Computed values

| crystal | space group | theory | net magnetization [μB per atom] |
|---|---|---|---|
| ZnGa₃ | Pm3̄m | r²SCAN | 0.00 |
| La3Rh2As2O4 | I4/mmm | r²SCAN | 0.00 |